DFT results

| Crystal | Space group | Case | Method | Remark | Result |
|---|---|---|---|---|---|
| Hf4GaGeC2 | P-6m2 | Si substituting for C, 1 in 8 | DFT-r2SCAN | - | ΔE_sub 3.28 eV |
| Ta2WMoS8 | P3m1, No. 156 | Y_Ta (site 1 of 2), 1 in 6 | DFT-r2SCAN | - | density of electronic states g(E) within roughly 0.4 eV on either side of the Fermi level 0.276 states/eV per atom |
| In6Se7S | R-3m, No. 166 | middle pair | PET-OMAD-S (machine-learned potential) | doubtful: it includes the strain energy of another functional's geometry | E(pair) − E(isolated defects) -0.007 eV |
| RhAsS(001) | P2_13, No. 198 | 11.5 Å film | DFT-HSE06 | - | calculated minimum direct energy gap 0.914 eV |
| Ir3Al4 | R-3m, No. 166 | Al_Ir (q = 0) (11-fold site), 28-atom cell, Al-rich | AM05 | doubtful: it includes the strain energy of another functional's geometry | formation energy E_f -0.93 eV |
| Cs2CaSe2 | Ibam, No. 72 | - | PET-OMAD-S (machine-learned potential) | - | lowest optical phonon frequency at Γ (imaginary shown as negative) 29.33 cm-1 |
| Al5As3Sb2(010) | Cm, No. 8 | 6.2 Å film | DFT-HSE06 | - | surface formation energy 0.74 J m⁻² |
| Ca5S4Se | C2/m | - | HSE12s | - | calculated band gap Eg 3.31 eV |